First-principles data

Crystal  Symmetry  System  Functional  Workfunction [eV]
TiRhCoZn  F-43m, No. 216  (110) surface, 4.2 Å thick layer  r²SCAN+rVV10  4.58